Computed values

With LDA, we obtain for GaAlP2 (Cm) (remark: doubtful) an electron effective mass m* of 0.33 m_0.